Calculated properties

0.25 ML O(hcp)/Ru(0001)-(2×2), surface Ru atom (bonded to O and 9 Ru, and to 2 C of the adsorbate; 0.9 Å below the adsorbate-free surface's top heavy atom) beside intact adsorbed RuCpEt(CO)2, adsorbed at a surface density of 0.99 × 10¹⁴ per cm² by PBEsol ΔSCF on r2SCAN+rVV10 geometries (remark: its lab check passed, but had no case like this; at best metastable, as a reacted form is lower) -> E_B(Ru 3d5/2) (E_F = 0, calibrated to one experimental line) 280.13 eV, Ru 3d5/2 CLS relative to the substrate component 0.14 eV
clean RuAl(110), surface Ru atom (bonded to 6 Al and 4 Ru, and to Ti and I of the adsorbate; 0.1 Å above the adsorbate-free surface's top heavy atom; one of 2 alike) beside reacted TiI4 (split into I3Ti (on Al and Ru) and I (on Al and Ru)), adsorbed at a surface density of 1.00 × 10¹⁴ per cm² by RPBE ΔSCF on r2SCAN+rVV10 geometries (remark: its lab check passed, but had no case like this; its calibration, in a metal, may not carry over; other products may be lower) -> E_B(Ru 3d5/2) (E_F = 0, calibrated to one experimental line) 279.16 eV